AuIrMnV (space group #47) was studied in r2SCAN+rVV10 (remark: doubtful), where its DOS within ~0.2 eV of EF equals 0.469 states/eV per atom, its mean magnitude of the group velocity on the Fermi surface equals 3.982 10⁵ m/s, its electron spin polarization in an energy window around EF equals -63.61 %, its maximum site-projected spin moment equals 3.734 μB and its orbital magnetic moment of the most magnetic element equals 0.004 μB. CrP2Se6 (space group #146) was studied in rev-vdW-DF2, where its DOS within ~0.2 eV of EF equals 0.481 states/eV per atom, its electron spin polarization in an energy window around EF equals 90.55 % and its maximum site-projected spin moment equals 2.459 μB. CuLa2N3 (space group #71) was studied in GGA-PBEsol, where its DOS within ~0.2 eV of EF equals 0.661 states/eV per atom, its Hill shear modulus equals 72.55 GPa, its polycrystalline Young's modulus (Hill) equals 186.5 GPa, its maximum site-projected spin moment equals 0.097 μB, its νH equals 0.285 and its isotropic aggregate VP equals 5.766 km/s. AlC2InV4 (space group #187) (under an applied pressure of 6 GPa) was studied in WC, where its DOS within ~0.2 eV of EF equals 0.597 states/eV per atom. rock salt GaTe (space group #225) (under an applied pressure of 6 GPa) was studied in r²SCAN, where its DOS within ~0.2 eV of EF equals 0.345 states/eV per atom and its mean magnitude of the group velocity on the Fermi surface equals 12.78 10⁵ m/s. Hf2Mn3Pt3 (space group #47) was studied in GGA-PBEsol, where its DOS within ~0.2 eV of EF equals 0.679 states/eV per atom, its electron spin polarization in an energy window around EF equals -70.03 % and its maximum site-projected spin moment equals 2.993 μB. Within DFT-LDA, Co2PtPd (space group P4/mmm) (+1% uniaxial strain along [001], other dimensions held) is found to have a DOS within ~0.2 eV of EF of 1.159 states/eV per atom, an electron spin polarization in an energy window around EF of -66.71 %, a maximum site-projected spin moment of 1.856 μB, an E_MCA (positive: easy axis, negative: easy plane) of 0.466 meV per atom, a MAE density (easy axis if positive) of 5.935 MJ/m³ and an orbital magnetic moment of the most magnetic element of 0.101 μB. Al3Pt (space group #194) was studied in SCAN (remark: doubtful), where its DOS within ~0.2 eV of EF equals 0.390 states/eV per atom.